Calculated properties

## vitreous ZrO2, one Kr atom, bottleneck of one cell, ring = 5 Zr + 5 O, d(bottleneck center–nearest atom) = 1.79 Å in the unperturbed host, guest–host d_min = 2.52 Å for Kr···O
transition-state theory on r²SCAN+rVV10 results
remark: not checked against measurements; a learned potential made the glass; bonds of the glass change; a lower path may be missing; uncertain by an order of magnitude or more; a real film may be far more permeable
log₁₀[P/(mol m⁻¹ s⁻¹ Pa⁻¹)] (that cell, dilute gas, 25 °C): -108.9
log₁₀[P/(mol m⁻¹ s⁻¹ Pa⁻¹)] (that cell, dilute gas, 200 °C): -74.0
log₁₀[P/(mol m⁻¹ s⁻¹ Pa⁻¹)] (that cell, dilute gas, 400 °C): -56.3

## clean InN(10-10) surface, reaction B(C2H5)3(g) → B(C2H5)2* + C2H5* (dissociative adsorption; B(C2H5)2 goes to the N atom and C2H5 to the In atom) at two bonded surface atoms (bare In and bare N), periodic surface cell, 1.61 nm²
rev-vdW-DF2//r²SCAN+rVV10 results
remark: r2SCAN+rVV10 missed its lab check on barriers
E_a from the adsorbed state: 0.38 eV
E_TS − E(separated reactants): -1.20 eV
E_a,rev: 1.39 eV